DFT results

Task: estimate the rev-vdW-DF2 result for half-Heusler ScPtSb (F-43m, no. 216).
Answer: volume 21.4 Å³/atom